## a free-standing (110) film of 8 cation layers cut from polar orthorhombic (Pca21) HfO2, polar axis c, with 1 × (O added as a peroxide) on each face per 36 Å² cell
r2SCAN+rVV10 results
remark: not checked against measurements
mean d(M–O_3c) on the lower-E$_{vac}$ face: 2.09 Å
average Bader charge of 3-fold cation-coordinated oxygen at the lower-vacuum-level surface: -1.29 e
mean bond length of peroxide O bound to 2 cations (at the face with the lower vacuum level): 2.21 Å
mean Bader charge of peroxide O bound to 2 cations (at the face with the lower vacuum level): -0.69 e

## free-standing Hf$_{0.5}$Zr$_{0.5}$O$_2$ slab (parent phase: monoclinic P21/c, orientation: (110), cation layers: 8), Hf and Zr in alternate planes, with 2 × (O replaced by 2 F) on each face per 38 Å² cell
r2SCAN+rVV10 results
remark: not checked against measurements
⟨d$_M$–O⟩ for μ_3-O at the higher-E$_{vac}$ surface: 2.08 Å
average Bader charge of O bonded to 3 cations at the surface with the higher vacuum level: -1.30 e

## freestanding (100)-oriented tetragonal ZrO$_2$ (P42/nmc) thin film with a thickness of 16 cation layers, indexed on a 3.6 × 3.6 × 5.2 Å cell, bare
r2SCAN+rVV10 results
remark: not checked against measurements
⟨M–O⟩ bond length of 3-coordinated surface O atoms: 2.16 Å
average Bader charge of 3-fold coordinated surface O: -1.32 e